Simulation summary

Calculations on Pt3S4O2 in R3 with HSE06+D3(BJ) yield a hole effective mass (harmonic mean over directions) of 0.749 m_0, a Hill-averaged shear modulus GH of 51.38 GPa, a Hill Young's modulus EH of 124.9 GPa, a highest Gamma-point phonon wavenumber of the calculated cell of 470.8 cm⁻¹, an energy of mixing ΔE_mix (reference states: PtO2 and PtS2, both in space group P-3m1) of 80.39 meV per atom and a νH of 0.215.